Calculated properties

compound & system & method & remark & result \\
\hline
amorphous SiO$_2$ with 1.4 × 10¹⁴ free OH groups/cm² & etch step (*O)2SiF2 + HF(g) + H2O(g) → (*O)SiF3 + *OH + H2O(g) (HF breaking the Si-O back bond, with H2O as the proton's relay; once the site has reacted with 1 HF), at the Si that starts bonded to F at 1.58, F at 1.58, O at 1.59 and O at 1.61 Å, whose 1.61 Å bond breaks, 1.45 nm² cell & transition-state theory on r²SCAN+rVV10 & this method missed its lab check on barriers; one patch of a glass that a learned potential made; one site of one small amorphous model; the surface is metastable, as it has a lower form & common logarithm of the rate coefficient in s⁻¹ for crossing the barrier from the adsorbed state at 25 °C -4.4; common logarithm of the rate coefficient in s⁻¹ for crossing the barrier from the adsorbed state at 250 °C 2.1; common logarithm of the rate coefficient in s⁻¹ for crossing the barrier from the adsorbed state at 600 °C 5.6 \\
β-Si$_3$N$_4$(0001) terminated with 6.0 NH$_2$ and 6.0 NH groups per nm² & reaction N-H* + SiMe2(OMe)2 → N-SiMe2(OMe)* + MeOH (first ligand exchange), 1.50 nm² cell & transition-state theory on HSE06-D3(BJ)//r²SCAN+rVV10 with a CCSD(T) cluster correction & r2SCAN+rVV10 missed its lab check on barriers; a higher saddle may lie on the way & common logarithm of the rate coefficient in s⁻¹ for reaction from the adsorbed state at T = 100 °C -5.7; common logarithm of the rate coefficient in s⁻¹ for reaction from the adsorbed state at T = 200 °C -2.2; common logarithm of the rate coefficient in s⁻¹ for reaction from the adsorbed state at T = 300 °C 0.0; common logarithm of the rate coefficient in s⁻¹ for reaction from the adsorbed state at T = 400 °C 1.6 \\
H-covered Ge(001)-2×1, strained by −1.5% in its plane & reaction H* + H* → H2(g) (recombinative desorption) at neighbouring atoms of two dimers in one row (Ge-H and Ge-H), 2.48 nm² cell & transition-state theory on rev-vdW-DF2//r²SCAN+rVV10 & r2SCAN+rVV10 missed its lab check on barriers & log10[k(300 °C)/s⁻¹] 3.3; log10[k(400 °C)/s⁻¹] 5.0; log10[k(500 °C)/s⁻¹] 6.2 \\
dimerized silicon (100)-(2×1) with one Si–H bond per dimer atom & reaction Si-H* + AlEt3 → Si-Et* + AlHEt2 (ligand's swap with surface hydrogen), 1.18 nm² cell & transition-state theory on r²SCAN+rVV10 & not checked against measurements & common logarithm of the rate coefficient in s⁻¹ for reaction from the adsorbed state at T = 100 °C -0.9; common logarithm of the rate coefficient in s⁻¹ for reaction from the adsorbed state at T = 200 °C 1.7; common logarithm of the rate coefficient in s⁻¹ for reaction from the adsorbed state at T = 300 °C 3.3; common logarithm of the rate coefficient in s⁻¹ for reaction from the adsorbed state at T = 400 °C 4.5 \\